Formula; Space group; Method; Remark; E_f [eV per atom]
Ga3AlN2As2; Fmm2; PET-OMat-S (machine-learned potential); -; -0.25
WAlS4; P21/c, #14; DFT (PBEsol); -; -0.64
Ta2NiAl3; R-3m; HSE06 hybrid DFT; doubtful: it includes the strain energy of another functional's geometry; -0.54
ordered Hf0.5Zr0.5Li; P4mm, #99; WC; -; 0.10
TiCuGe; P4/nmm, #129; r2SCAN+SOC; -; -0.48
MgYPt2; P4/mmm; PET-MAD-S 1.6 (machine-learned potential); -; -1.09
CsRbAg2Te2; P-3m1; SevenNet-0+D3(BJ) (machine-learned potential); -; -0.64
NaBe4Sb3; R-3m, #166; MS1; -; 0.12
Y4CuZn2Al; R-3m, #166; BEEF-vdW; doubtful: it includes the strain energy of another functional's geometry; -0.36
LiRb2TeF; P4/mmm, #123; r2SCAN meta-GGA; -; -1.72
Y4ZnAl; P4/mmm, #123; SCAN; doubtful: it includes the strain energy of another functional's geometry; -0.29
CrPb2; P6422, #181; DFT-LDA; doubtful: it includes the strain energy of another functional's geometry; 0.61
TaRu4Al3; P4/mmm; PET-OMat-S (machine-learned potential); -; -0.70
ordered Sn0.9Si0.1; I-4, #82; r2SCAN meta-GGA; -; 0.04
Hf3TiC2N2; P4mm; WC; -; -1.47
Hg6S5Se; C222, #21; DFT-LDA; doubtful: it includes the strain energy of another functional's geometry; -0.26